Within PET-MAD-S 1.6+D3(BJ) (machine-learned potential), MoSeS (P-3m1) (+3.6% biaxial strain in the (0001) plane) is found to have an energy relative to the unstrained cell of 31.15 meV/atom and a mean in-plane stress, positive in tension of 6.894 GPa.